Calculated properties

At the r2SCAN molecular dynamics level, the recoil ejection of AsH from the surface of GaAs (110) bearing one OH on every topmost Ga atom and one H on every topmost As atom (AsH launched as a whole with 8.669 eV along the outward normal, its As having 3 bonds to surface Ga and lying 2.08 Å below the outermost atom, 1.35 nm² surface cell, T = 0 K, single trajectory) shows a kinetic energy of the AsH along the normal (at 120.49 fs) of 1.14 eV, a kinetic energy of the AsH along the normal (at 151.02 fs) of 1.02 eV and a kinetic energy of the AsH along the normal (at 182.52 fs) of 1.00 eV.